Computed values

LAK on r²SCAN geometries run on amorphous In-Ga-Zn oxide (In:Ga:Zn = 3:1:2), Zn atom (bonded to 6 O at 2.07 to 2.43 Å), defect-free, quenched sample 6 (remark: such values missed their lab check; a learned potential made the glass) finished: ⁶⁷Zn quadrupolar coupling constant C_Q = 16.2 MHz
r²SCAN ΔSCF on HSE06 geometries run on non-crystalline ZrO2 layer over a non-crystalline Al2O3 underlayer, Al atom (bonded to 4 O at 1.82 to 2.05 Å; 1.8 Å from the defect's centre; 0.1 Å into the amorphous Al2O3 from the interface) at an O vacancy (charge 0; 0.6 Å into the amorphous ZrO2 from the interface) in a stack (remark: atoms' shifts narrowly missed their lab check; one small model of the interface; the frozen core made Al's shifts 12% off in test molecules) finished: Al 2p core-level shift with respect to the mean binding energy in the interior of a-Al2O3 without the defect = -0.27 eV
transition-state theory with Eckart tunneling on PW6B95-D3(BJ)//ωB97X-D3(BJ) run on formation of BCl2SiClF2 from BCl3 and SiF2 via gas-phase insertion (remark: the same calculation in ωB97M-V missed its lab check on rates; may be far slower at low pressure) finished: log₁₀ of the rate coefficient in cm³ molecule⁻¹ s⁻¹ at 100 °C in the high-pressure limit = -15.7, log₁₀ of the rate coefficient in cm³ molecule⁻¹ s⁻¹ at 200 °C in the high-pressure limit = -15.3, log₁₀ of the rate coefficient in cm³ molecule⁻¹ s⁻¹ at 300 °C in the high-pressure limit = -15.0, log₁₀ of the rate coefficient in cm³ molecule⁻¹ s⁻¹ at 400 °C in the high-pressure limit = -14.8
r²SCAN-D4/SMD//B3LYP-D4 run on Si–O bond cleavage in Si(OH)3-OSi(OSiH3)3 (a cluster model of SiO2) by F⁻ in aqueous solution, 3 extra explicit H2O, [etchant] = 1 M, associative pathway (remark: this method missed its lab check) finished: ΔG‡ at 25 °C (maximum rise in G from the reactants or any prior minimum) = 36.6 kJ/mol, per-bond log10 TST rate (rate in s⁻¹) for 1 M etchant at T = 25 °C = 6.4
ωB97M-V//ωB97X-D3(BJ) run on the gas-phase dissociation ReO3Me⁺ (rearranged) → ReO3⁺ + CH3 (remark: not checked against measurements; unsure, as CCSD(T) disagrees) finished: dissociation energy (T = 0 K) = 3.97 eV
RPBE on rescaled r²SCAN geometries run on NbSi2 (niobium disilicide) in No. 180, self-supporting film (orientation (0001), thickness 0.22 nm), 1 monolayer, 300 K, transport along [10-10] (remark: not checked against measurements) finished: ballistic conductance per unit width G/W = 5.20 G₀/nm, conductance per unit cross-section in the ballistic limit = 1.82 ×10¹⁵ S/m², ratio of ballistic conductance per cross-sectional area to that of the bulk = 5.32, relative conductivity σ/σ_bulk (constant-τ approximation, same τ for both) = 8.25, G↑/(G↑ + G↓) in the ballistic limit (↑ = majority spin) = 51 %
r2SCAN run on antipolar Pbca-HfO2 with 6.25% of the host cations replaced by silicon, Hf30Si2O64 SQS supercell, one configuration, matched to the polar phase's (001) plane at +2% biaxial strain, own lowest-energy orientation (remark: not checked against measurements) finished: energy relative to the monoclinic film = 121.3 meV per formula unit
optB88-vdW//r²SCAN+rVV10 run on TiN (100), bare, H2O adsorbed on a full inhibitor layer of butanethiol (bound by BuSH → C4H9S* + ½ H2; 5.6 per nm²), 1.78 nm² surface unit cell (remark: r2SCAN+rVV10 missed its lab check on layers' densities and losses; includes a rearrangement of the surface) finished: non-dissociative adsorption energy (negative if bound) = -0.62 eV